DFT results

Within derived from r2SCAN and from AFQMC on cohesion (with the RPA's size correction), yttrium monoaluminate (YAlO$_{3}$) (space group Imma) is found to have an AFQMC cohesive energy density of 0.682 eV/Å³.
Within derived from r2SCAN and from AFQMC on cohesion (with the RPA's size correction), BeMoN2 (space group R3m) is found to have an AFQMC cohesive energy density of 0.666 eV/Å³.
magnesite (magnesium carbonate) (space group R-3c) was studied in derived from r2SCAN and from AFQMC on cohesion (with the RPA's size correction), where its AFQMC cohesive energy density equals 0.616 eV/Å³.
Within derived from r2SCAN and from AFQMC on cohesion (with the RPA's size correction), MgB2O4 (space group I-4) is found to have an AFQMC cohesive energy density of 0.762 eV/Å³.
Be$_{3}$WMo$_{2}$N$_{6}$ (space group P3m1) was studied in derived from r2SCAN and from AFQMC on cohesion (with the RPA's size correction), where its AFQMC cohesive energy density equals 0.683 eV/Å³.
Be$_{2}$O(CN$_{2}$) (space group P-4m2) was studied in derived from r2SCAN and from AFQMC on cohesion (with the RPA's size correction), where its AFQMC cohesive energy density equals 0.695 eV/Å³.
Within derived from r2SCAN and from AFQMC on cohesion (with the RPA's size correction), Be$_{3}$WN$_{4}$ (space group I-42m) is found to have an AFQMC cohesive energy density of 0.648 eV/Å³.